Simulation summary

TM gives MgCdTeSe (P4mm, No. 99) ((2+2) SL) a near-Fermi-level density of states (DOS, window half-width ≈ 0.4 eV) of 0.142 states/eV per atom.
DFT-PBEsol gives Cu4SnGeS2Te4 (Pmm2, No. 25) ((1+1) SL) a near-Fermi-level density of states (DOS, window half-width ≈ 0.4 eV) of 0.289 states/eV per atom.
SCAN+rVV10 gives 3R-tantalum diselenide a near-Fermi-level density of states (DOS, window half-width ≈ 0.4 eV) of 0.627 states/eV per atom.
DFT-HSE06 gives Hf2CuPd (P21/m) (2 + 2 superlattice) a near-Fermi-level density of states (DOS, window half-width ≈ 0.4 eV) of 0.410 states/eV per atom.
DFT-r2SCAN gives CaIrPtGe2 (P4/nmm, No. 129) a near-Fermi-level density of states (DOS, window half-width ≈ 0.4 eV) of 0.348 states/eV per atom.
PBEsol+SOC gives Y2ScGaC (P4/mmm, No. 123) a near-Fermi-level density of states (DOS, window half-width ≈ 0.4 eV) of 0.407 states/eV per atom.
DFT-r2SCAN predicts that SrPd2GaSi (P4/nmm, No. 129) has a near-Fermi-level density of states (DOS, window half-width ≈ 0.4 eV) of 0.535 states/eV per atom.
DFT-r2SCAN predicts that rutile tungsten dioxide (P42/mnm, No. 136) has a near-Fermi-level density of states (DOS, window half-width ≈ 0.4 eV) of 0.306 states/eV per atom, an isotropic shear modulus μ (Hill approximation) of 160.1 GPa, an E_Hill of 411.0 GPa, a C11 of 463.9 GPa, a C12 of 347.6 GPa and a C13 of 173.8 GPa.
DFT (LDA) gives Mo2IrCo (P4/mmm) a near-Fermi-level density of states (DOS, window half-width ≈ 0.4 eV) of 0.744 states/eV per atom.
DFT-PBEsol predicts that TaCo (Pm-3m, No. 221) (remark: not the ground state) has a near-Fermi-level density of states (DOS, window half-width ≈ 0.4 eV) of 1.146 states/eV per atom, a spin polarization around the Fermi energy of -8.29 % and a highest spin magnetic moment among all atomic sites of 1.296 μ_B.
optB86b-vdW predicts that HfZrFeNi (Amm2, No. 38) has a near-Fermi-level density of states (DOS, window half-width ≈ 0.4 eV) of 0.917 states/eV per atom.
OFR2 predicts that Li2ReS3 (R-3c, No. 167) has a near-Fermi-level density of states (DOS, window half-width ≈ 0.4 eV) of 0.492 states/eV per atom.
DFT (LDA) gives ZrTl6 (Fm-3m) a near-Fermi-level density of states (DOS, window half-width ≈ 0.4 eV) of 0.548 states/eV per atom.
DFT-HSE06 predicts that Cu3Au-type TiPt3 (remark: doubtful: the average over energy may be far from the value at the Fermi level itself, and can even change the other way) has a near-Fermi-level density of states (DOS, window half-width ≈ 0.4 eV) of 0.328 states/eV per atom.
DFT-PBEsol gives Hf2Zr2C (P4mm, No. 99) ((2+2) SL) a near-Fermi-level density of states (DOS, window half-width ≈ 0.4 eV) of 1.109 states/eV per atom.
WC gives HfNiGe (P-6m2, No. 187) a near-Fermi-level density of states (DOS, window half-width ≈ 0.4 eV) of 0.502 states/eV per atom.